First-principles data

Q: What does PBEsol give for InCuSrS<sub>3</sub> in Cmcm, no. 63 (remark: without LO-TO splitting)?
A: The highest zone-center phonon is 281 cm⁻¹.

Task: estimate the HSE06 result for Zr2Zn2GaAl in P-6m2 (remark: without LO-TO splitting).
Answer: highest zone-center phonon 344 cm⁻¹

Q: What does HSE06 give for ScIr2Ga in Fm-3m (+2% biaxial strain in the (110) plane) (remark: without LO-TO splitting)?
A: The highest zone-center phonon is 298 cm⁻¹.

Q: What does PBEsol give for Al<sub>7</sub>ScN<sub>8</sub> in P3m1, no. 156 (remark: without LO-TO splitting)?
A: The highest zone-center phonon is 843 cm⁻¹.

Q: What does r2SCAN give for Ga<sub>2</sub>AuPt<sub>3</sub>Mg<sub>4</sub> in C2, no. 5 (+2% isotropic strain within the (001) plane) (remark: without LO-TO splitting)?
A: The highest zone-center phonon is 280 cm⁻¹.

Q: What does r2SCAN give for CdAu<sub>2</sub>GeTe<sub>4</sub> in I-42m, no. 121 (remark: without LO-TO splitting)?
A: The highest zone-center phonon is 208 cm⁻¹.

Q: What does PBEsol give for TaCu3 in Pm-3m (on the lattice of VCu3) (remark: without LO-TO splitting)?
A: The highest zone-center phonon is 221 cm⁻¹.

Task: estimate the PBEsol result for hcp gold (under uniaxial strain of -1% in the [11-20] direction) (remark: without LO-TO splitting).
Answer: highest zone-center phonon 145 cm⁻¹

Task: estimate the PET-MAD-S 1.6 (machine-learned potential) result for hexagonal V4LiCuC2 in P-6m2, no. 187 (remark: without LO-TO splitting).
Answer: highest zone-center phonon 724 cm⁻¹

Task: estimate the HSE06 result for ZrPtPdMg in F-43m (remark: without LO-TO splitting).
Answer: highest zone-center phonon 268 cm⁻¹

Q: What does PBEsol give for ZnHg<sub>2</sub>SnTe<sub>4</sub> in R3m, no. 160 (remark: without LO-TO splitting)?
A: The highest zone-center phonon is 168 cm⁻¹.

Q: What does PET-OMat-S (machine-learned potential) give for Ti<sub>2</sub>HfMg<sub>3</sub>N<sub>6</sub> in C2/m, no. 12 (remark: without LO-TO splitting)?
A: The highest zone-center phonon is 683 cm⁻¹.

Q: What does PBEsol give for Al<sub>4</sub>MgAs<sub>4</sub>Se in R3m, no. 160 (remark: without LO-TO splitting)?
A: The highest zone-center phonon is 378 cm⁻¹.

Q: What does r2SCAN give for Sn<sub>2</sub>Be<sub>2</sub>P<sub>3</sub>As in C2, no. 5 ((001) in-plane biaxial strain of +2.4%, no out-of-plane cell relaxation) (remark: without LO-TO splitting)?
A: The highest zone-center phonon is 509 cm⁻¹.

Task: estimate the PBEsol result for ZnHg<sub>4</sub>S<sub>4</sub>Te in Imm2, no. 44 (remark: without LO-TO splitting).
Answer: highest zone-center phonon 273 cm⁻¹

Task: estimate the r2SCAN result for ZnMgTi<sub>2</sub>La<sub>4</sub>N<sub>2</sub> in I4/mmm, no. 139 (remark: without LO-TO splitting).
Answer: highest zone-center phonon 633 cm⁻¹

Task: estimate the PBEsol result for CaYIr4 in F-43m (+1% biaxial strain in the (001) plane) (remark: without LO-TO splitting).
Answer: highest zone-center phonon 228 cm⁻¹

Task: estimate the EAM (force field) result for Ag<sub>2</sub>CuAu<sub>3</sub> in C2/m, no. 12 (+3% uniaxial deformation along [010], cell otherwise fixed) (remark: without LO-TO splitting).
Answer: highest zone-center phonon 156 cm⁻¹

Task: estimate the r2SCAN result for Ag<sub>2</sub>BaGeSSe<sub>3</sub> in P1, no. 1 (under uniaxial strain of +1% in the [100] direction) (remark: without LO-TO splitting).
Answer: highest zone-center phonon 364 cm⁻¹

Task: estimate the PET-OMat-S (machine-learned potential) result for Al<sub>2</sub>CuAsS<sub>2</sub> in I-4m2, no. 119 (same cell size and shape as CuAl<sub>2</sub>AsSe<sub>2</sub>) (remark: without LO-TO splitting).
Answer: highest zone-center phonon 387 cm⁻¹

Task: estimate the rev-vdW-DF2 result for Sn<sub>2</sub>Ge<sub>2</sub>SSe<sub>3</sub> in Pm, no. 6 (remark: without LO-TO splitting).
Answer: highest zone-center phonon 231 cm⁻¹

Q: What does r2SCAN give for FrRbAg2Te2 in P-3m1 (+3.38% shear strain between [11-20] and [1-100]) (remark: without LO-TO splitting)?
A: The highest zone-center phonon is 129 cm⁻¹.

Task: estimate the PBEsol result for ZrBi<sub>2</sub>CaO<sub>6</sub> in R-3, no. 148 (remark: without LO-TO splitting).
Answer: highest zone-center phonon 649 cm⁻¹

Task: estimate the PET-MAD-S 1.6 (machine-learned potential) result for Zr<sub>2</sub>HfC<sub>2</sub> in R-3m, no. 166 (remark: without LO-TO splitting).
Answer: highest zone-center phonon 591 cm⁻¹

Q: What does HSEsol give for ZnCuAuTi in F-43m, no. 216 (remark: without LO-TO splitting)?
A: The highest zone-center phonon is 237 cm⁻¹.

Q: What does r²SCAN+D3(BJ) give for AlTe in R3m (at 8 GPa) (remark: without LO-TO splitting)?
A: The highest zone-center phonon is 497 cm⁻¹.

Task: estimate the PBEsol result for Be<sub>2</sub>Cd<sub>3</sub>S<sub>4</sub>Se in R3m, no. 160 (remark: without LO-TO splitting).
Answer: highest zone-center phonon 619 cm⁻¹

Q: What does PBEsol give for CoCrNb in Imma, no. 74 (at 3 GPa) (remark: without LO-TO splitting)?
A: The highest zone-center phonon is 346 cm⁻¹.

Task: estimate the HSE06 result for ZnPt<sub>3</sub>V<sub>2</sub> in P4/mmm, no. 123 (+1.5% uniaxial deformation along [001], cell otherwise fixed) (remark: without LO-TO splitting).
Answer: highest zone-center phonon 305 cm⁻¹

Task: estimate the PBEsol result for Cs2SN2 in R-3m (remark: without LO-TO splitting).
Answer: highest zone-center phonon 2201 cm⁻¹

Q: What does r2SCAN give for CdSiN<sub>2</sub> in R-3m, no. 166 (same cell size and shape as CdCN<sub>2</sub>) (remark: without LO-TO splitting)?
A: The highest zone-center phonon is 1410 cm⁻¹.

Task: estimate the PBEsol result for Hf2Ta2C3N in Pmmm (remark: without LO-TO splitting).
Answer: highest zone-center phonon 711 cm⁻¹